Simulation summary

Ti2IrAl8 in P4/mmm, no. 123 / hybrid DFT (HSE06) / theoretical energy gap: 0.00 eV
AgSn4 in Ccce, no. 68 / revTPSS (remark: doubtful: it includes the strain energy of another functional's geometry) / ΔE_f: -0.06 eV per atom